Compound	Case	Theory	Remark	Result
OH-terminated α-cristobalite SiO2(101) bearing 4.9 single Si–OH groups per square nanometer	Zr atom (in C9H17N2O3Zr; bonded to 2 N and 3 C, and to O of the surface) of the adsorbed product of the step O-Zr(C5H5)(NMe2)2* + O3 → O-Zr(NMe2)2(C5H5O3)* (earlier: ZrCp(NMe2)3 binds at O-H and loses NMe2 as HNMe2), at a coverage of 0.61/nm²	r²SCAN+rVV10	the product may have lower forms	minimum bond distance r_min(Zr–N) 2.02 Å; d_max(Zr–N) 2.03 Å; minimum bond distance r_min(Zr–C) 2.43 Å; d_max(Zr–C) 2.61 Å; length of the Zr-O bond to the substrate 2.02 Å; height along the surface normal, measured from the adsorbate-free slab's topmost heavy atom 1.8 Å
4H-SiC(0001), with one OH on each top Si atom	Zr atom (bonded to 4 N, and to O of the surface) of intact adsorbed Zr(NMe2)4, coverage 1.02 per nm²	r²SCAN+rVV10	an idealized termination; at best metastable, as a reacted form is lower	minimum bond distance r_min(Zr–N) 2.04 Å; d_max(Zr–N) 2.14 Å; length of the Zr-O bond to the substrate 2.57 Å; height along the surface normal, measured from the adsorbate-free slab's topmost heavy atom 2.6 Å
hydroxylated α-Al2O3(0001), with 15.3 bridging OH per nm²	Zr atom (in C9H24N3Zr; bonded to 3 N, and to 3 O of the surface) of the adsorbed product of the step O-H* + Zr(NEtMe)4 → O-Zr(NEtMe)3* + HNEtMe, coverage 0.73 per nm²	r²SCAN+rVV10	the product may have lower forms	minimum bond distance r_min(Zr–N) 2.09 Å; d_max(Zr–N) 2.13 Å; closest Zr–O contact distance to the surface 2.07 Å; longest Zr–O bond length to the surface 2.45 Å; height along the surface normal, measured from the adsorbate-free slab's topmost heavy atom 1.8 Å